We ran PBEsol on ThGa (Pnma, orthorhombic) and found that its density of states within about 0.4 eV of the Fermi energy is 0.870 states/eV per atom.

When a neutral Al interstitial in BaCaAl4 (Pmmm) (24-atom cell) is calculated with r²SCAN, the density of states within about 0.4 eV of the Fermi energy is 0.461 states/eV per atom.

We ran LDA on Pt2Al3 (P-3m1, trigonal) and found that its density of states within about 0.4 eV of the Fermi energy is 0.190 states/eV per atom.

When TiCo2Be (Fm-3m, cubic) is calculated with r²SCAN, the density of states within about 0.4 eV of the Fermi energy is 0.218 states/eV per atom.

We ran MS2 on a Mo-on-W substitution in WGe2 (I4/mmm, tetragonal) (1 of 9 replaced) and found that its density of states within about 0.4 eV of the Fermi energy is 0.251 states/eV per atom.

We ran LDA on a B-on-C substitution in Hf2CSn MAX phase (1 of 8 replaced) (remark: doubtful) and found that its density of states within about 0.4 eV of the Fermi energy is 0.312 states/eV per atom.

We ran PBE on a neutral Cu vacancy (next to 4 As and 6 Cu) in SrCu4As2 (R-3m, rhombohedral) (28-atom supercell) and found that its density of states within about 0.4 eV of the Fermi energy is 0.240 states/eV per atom.

We ran PBEsol on SrCu2Ga (R-3m, rhombohedral) and found that its density of states within about 0.4 eV of the Fermi energy is 0.450 states/eV per atom.